Simulation summary

1. α-cristobalite SiO2(101) with a single-silanol density of 4.9 nm⁻², band of the Hf-S stretch of SH bonded to Hf (mixed with the torsion of SH bonded to Hf; one mode per cell) at the reacting site after the step O-HfI3* + H2S → O-HfI2(SH)* + HI (earlier: HfI4 binds at O-H and loses I as HI), cell area 1.6 nm²: PBEsol (remark: the product may have lower forms) mean bond length ⟨r⟩ of the stretching bonds 2.459 Å
2. β-Si3N4(0001) surface terminated with 6.0 NH2 and 6.0 NH per nm², band of the antisymmetric N-H stretch of weakly hydrogen-bonded NH2 bonded to Hf and Si (the lower in wavenumber of 2 such; one mode per cell) at the reacting site after the step N-H* + N-Hf(NH2)3* → (N)2Hf(NH2)2* + NH3 (earlier: HfCl4 binds at N-H and loses Cl as HCl, then NH3 replaces the grafted group's Cl with NH2, releasing HCl (three times)), cell area 1.5 nm²: PBEsol (remark: the product may have lower forms) mean bond length ⟨r⟩ of the stretching bonds 1.031 Å
3. Ru(0001)-(2×2)-O (hcp hollow, 1/4 ML), band of the antisymmetric Ru-C stretch of CH bonded to two C and Ru (the lower in wavenumber of 2 such; 3 modes per cell) at the reacting site after the step RuCp2 → C10H9Ru* + H* (RuCp2 dissociates at a C-H bond of a ring), cell area 1.0 nm²: PBEsol (remark: the product may have lower forms) mean bond length ⟨r⟩ of the stretching bonds 2.166 Å
4. otherwise H-covered Si(110), band of the Si-H stretch of SiH bonded to three Si (2 modes per cell) beside the reacting site before the step BH3(g) → BH2* + H* (at two bonded surface atoms (bare Si and bare Si)), 1.3 nm² cell: PBEsol mean bond length ⟨r⟩ of the stretching bonds 1.510 Å
5. 4H-SiC(0001), with one OH on each top Si atom, band of the Si-O stretch of OH bonded to Si (mixed with the rock of CH3 bonded to Si; 2 modes per cell) at the reacting site after the step O-H* + SiMe3(NMe2) → O-SiMe3* + HNMe2, 1.0 nm² cell: rev-vdW-DF2 (remark: an idealized termination; the product may have lower forms) mean bond length ⟨r⟩ of the stretching bonds 1.665 Å
6. (-111) facet of monoclinic HfO2 hydroxylated to 2.3 terminal and 2.3 bridging OH sites per nm², band of the Mo-O stretch of O bonded to Mo (the lower in wavenumber of 2 such; one mode per cell) at the reacting site after the step O-H* + MoOCl4 → O-MoOCl3* + HCl, cell area 1.3 nm²: rev-vdW-DF2 (remark: other bonds also changed, which the equation doesn't show; the product may have lower forms) mean bond length ⟨r⟩ of the stretching bonds 1.724 Å
7. amorphous InGaZnO4 with a surface OH density of 6.9 nm⁻², band of the antisymmetric Si-O stretch of O bonded to Ga and Si (mixed with the Ga-O stretch of O bonded to Ga and Si; one mode per cell) at the reacting site after the step O-H* + O-SiH3* → (O)2SiH2* + H2 (earlier: SiH3(NiPr2) binds at O-H and loses NiPr2 as HNiPr2), cell area 1.2 nm²: r²SCAN+rVV10 (remark: one small patch, and a learned potential made the glass; the product may have lower forms) mean bond length ⟨r⟩ of the stretching bonds 1.630 Å, Cartesian interatomic force constant along the bond 26.1 eV/Å², relative contribution of the named vibration to the band 56 %
8. clean Ir(111) surface, band of the antisymmetric C-H stretch of CH3 bonded to Si (6 modes per cell) at the reacting site before the step SiMe3* → SiMe2* + Me* (earlier: SiMe3(NMe2) dissociates at its bond to NMe2), cell area 1.0 nm²: PBEsol mean bond length ⟨r⟩ of the stretching bonds 1.105 Å